{"compound": "wurtzite GaN with Mg on 25% of the cation sites and Nb on 12.5% of the cation sites", "system": "stress-free, one quasi-random Ga30Mg12Nb6N48 cell, lowest unconstrained path found for polarization reversal in 48 formula units", "method": "HSE06 on r2SCAN+rVV10 geometries", "remark": "not checked against measurements", "switching barrier [meV per formula unit]": 71.1}
{"compound": "polar orthorhombic (Pca21) HfO2 with Ce on 6.25% of the cation sites", "system": "(001) film at -3% biaxial strain, one quasi-random Hf30Ce2O64 cell, lowest unconstrained path found for polarization reversal in 32 formula units", "method": "r2SCAN+rVV10", "remark": "not checked against measurements; the path passes a structure below both polar states", "switching barrier [meV per formula unit]": 33.7}
{"compound": "Mo-doped polar orthorhombic (Pca2_1) ZrO2 with Mo on 12.5% of the cation sites and compensating vacancies on 6.25% of the cation sites", "system": "stress-free, one quasi-random Zr26Mo4O64 cell, uniform polarization reversal with oxygen crossing the cation planes, through Pbcm", "method": "r²SCAN", "remark": "not checked against measurements", "switching barrier [meV per formula unit]": 151.5, "energy of the reversed state relative to the start, with the dopants left in place [meV per formula unit]": -10.5, "spontaneous polarization (half the charge switched along c) [μC/cm²]": 84.0}
{"compound": "ZrO2:Ca (Pca2₁, 3.12% cation-site substitution, 1.56% of O sites vacant for charge balance)", "system": "(001) film at +2% biaxial strain, one quasi-random Zr31CaO63 cell, uniform polarization reversal with the polar and spacer layers swapping roles", "method": "r²SCAN", "remark": "not checked against measurements", "switching barrier [meV per formula unit]": 12.3, "energy of the reversed state relative to the start, with the dopants left in place [meV per formula unit]": 10.0, "spontaneous polarization (half the charge switched along c) [μC/cm²]": 38.7}
{"compound": "wurtzite GaN with Lu on 16.7% of the cation sites", "system": "stress-free, one quasi-random Ga40Lu8N48 cell, lowest unconstrained path found for polarization reversal in 48 formula units", "method": "DFT-LDA", "remark": "not checked against measurements", "switching barrier [meV per formula unit]": 99.8}
{"compound": "wurtzite Zn0.67Mg0.33O with gallium substituted on 12.5% of cation sites and a compensating cation-vacancy concentration of 6.25% of cation sites", "system": "stress-free, one quasi-random Zn23Mg16Ga6O48 cell, lowest unconstrained path found for polarization reversal in 48 formula units", "method": "r2SCAN+rVV10", "remark": "not checked against measurements", "switching barrier [meV per formula unit]": 17.7}
{"compound": "Sc-doped wurtzite AlN with Sc on 50% of cation sites", "system": "(0001) film at -2% biaxial strain, one quasi-random Al24Sc24N48 cell, uniform polarization reversal through the layered hexagonal structure", "method": "HSE06 on r2SCAN+rVV10 geometries", "remark": "not checked against measurements", "switching barrier [meV per formula unit]": 181.8}
{"compound": "Ca/W co-substituted Pca2₁ Hf0.5Zr0.5O2 (Ca on 6.25% of cation sites, W on 6.25% of cation sites)", "system": "stress-free, one quasi-random Hf14Zr14Ca2W2O64 cell, uniform polarization reversal through the tetragonal structure", "method": "HSE06 on r2SCAN+rVV10 geometries", "remark": "not checked against measurements", "switching barrier [meV per formula unit]": 28.3}